formula	space group	case	functional	ionization energy [eV]
HgZn2O3	Fdd2	(010) surface, 15.3 Å film	DFT (PBEsol)	5.7
CaBi2O4	C2/m	(001) surface, 18.3 Å film	vdW-DF3-opt2	5.8
RhPoBr	C2/m	two-dimensional crystal, 2 layers	HSE06+D3	5.5
NaCaClBr2	Cmcm	(100) surface, 4.1 Å film	WC	6.8